DFT-PBEsol run on BaCaTi2O6 in P4/mmm, -1% uniaxial strain along [001] finished: mean atomic volume = 11.9 Å^3/atom
DFT (LDA) run on Ca2Pb in Fm-3m finished: ΔH_f = -0.61 eV per atom [measured: Ca2Pb (Pnma): formation enthalpy -51.5 kcal/mol (298 K)]
DFT-PBE run on monoclinic Co2GeSi in P2_1, monoclinic, +3.6% [010]/[100] shear strain finished: average nearest-neighbor distance = 2.331 Å, d_min(Co–first shell) = 2.296 Å, first-shell Co bond distance (max.) = 2.865 Å
DFT (LDA) run on LaPd2As2 in I4/mmm, +2% biaxial strain in the (001) plane, other dimensions held finished: average nearest-neighbor distance = 2.686 Å, d_min(La–first shell) = 3.314 Å, first-shell La bond distance (max.) = 3.362 Å
MACE-MPA-0 (machine-learned potential) run on cubic Zr3TaC4 in Pm-3m, cubic finished: incompressibility = 307 GPa
PBE+D3 run on tetragonal Na3AuBr4 in I4/mmm, tetragonal (remark: doubtful: it includes the strain energy of another functional's geometry) finished: ΔH_f = -1.30 eV per atom
DFT-PBE run on hexagonal PdNi in P-6m2, hexagonal, treated as non-magnetic finished: mean atomic volume = 13.3 Å^3/atom
MACE-MPA-0 (machine-learned potential) run on SnGeSi4 in P-1, -0.5% uniaxial strain along [010] finished: mean atomic volume = 23.0 Å^3/atom